Calculated properties

According to r2SCAN, GaAl2N3 (space group Imm2) has a cell volume per atom of 10.7 Å³ per atom.